Computed values

Task: estimate the LAK on r2SCAN geometries result for an O atom (bonded to 1 In, 1 Ga and 1 Zn; to 1 In, 2 Ga and 1 Zn without the defect; 2.73 Å from the defect) at an O vacancy with one H 2.6 Å away (charge -1; as H on metal; the missing O was bonded to 1 Ga and 3 Zn; the metals nearest to the vacant site are Ga at 1.5 Å, Zn at 1.7 Å, Zn at 1.8 Å, Zn at 3.0 Å and Ga at 3.3 Å) in amorphous InGaZnO_x (In/Ga/Zn molar ratio 1/3/2) (remark: such values missed their lab check; a learned potential made the glass; metals trap two of the electrons, and in HSE06 such forms are almost never as stable as charge +1; the sign means little, as η is near 1).
Answer: C_Q (e²qQ/h) of ¹⁷O 1.31 MHz

Task: estimate the DD-PBE0 on HSE06 geometries result for Al-site Cd in corundum (Al$_2$O$_3$) (charge 0, spin 1/2, about C1 symmetry, nucleus: O with 3 Al at 1.81 to 1.92 Å and 1 Cd at 2.05 Å, 2.81 Å from the atom with the most spin).
Answer: isotropic hyperfine parameter a for ¹⁷O -7.78 MHz, ¹⁷O dipolar hyperfine coupling T (A∥ = a$_{iso}$ + 2T) -11.1 MHz, nuclear quadrupole coupling constant of ¹⁷O 2.28 MHz and Voronoi spin population of the atom 0.059 electrons

Task: estimate the HSE06 result for the vacancy–Ge complex ($\mathrm{Vac_{N}}$–$\mathrm{Ge_{Al}}$) in AlN (charge +1, spin 1/2, about Cs symmetry, nucleus: Al with 4 N at 1.88 to 1.90 Å, 6.17 Å from the atom with the most spin, mean of 2 alike) (remark: the isotropic part lacks core polarization).
Answer: isotropic component of the aluminum-27 hyperfine interaction 11.2 MHz and ²⁷Al anisotropic hyperfine constant b (A∥ = a + 2b) 1.31 MHz

Task: estimate the optB88-vdW//rev-vdW-DF2 result for the reaction Al(acac)(CH3)* → Al(acac)* + CH3* on Al-terminated Ni2Al3(10-11) (acac: acetylacetonate) (remark: the same calculation in rev-vdW-DF2 missed its lab check; only an estimate, as no saddle converged).
Answer: reaction barrier measured from the adsorbed reactant 0.97 eV